Calculated properties

DFT-LDA gives orthorhombic VTiHf₂O₈ [Pmm2] (+1.6% [010] uniaxial strain) a net spin moment of 0.08 Bohr magnetons per atom.